First-principles data

r²SCAN gives H_i in omega-phase FeCu2Al7 an interstitial hydrogen binding energy of -0.13 eV, a ΔV on adding one H atom of 2.3 Å³ and a change in total magnetic moment of the cell on adding one H atom of 0.00 μB.

r²SCAN gives H_i in LaY2Ni9 (R-3m) an interstitial hydrogen binding energy of 0.23 eV, a ΔV on adding one H atom of 3.2 Å³ and a change in total magnetic moment of the cell on adding one H atom of -1 μB.